Q: What does PBEsol+DMFT give for Ti3RhMn2 [P4/mmm]?
A: The calculated band gap is 0.00 eV.

Task: estimate the PET-OMAD-S (machine-learned potential) result for Ru₂GaAl [Fm-3m].
Answer: longitudinal speed of sound in a polycrystal 5.946 km/s, transverse speed of sound in a polycrystal 3.154 km/s and elastic Debye temperature 443.6 K

Q: What does BEEF-vdW give for ScRh2Cu [P4/mmm]?
A: The bulk modulus is 149 GPa.

Q: What does r2SCAN+rVV10 give for AuCd2GaO4 [I-42m]?
A: The calculated band gap is 0.00 eV.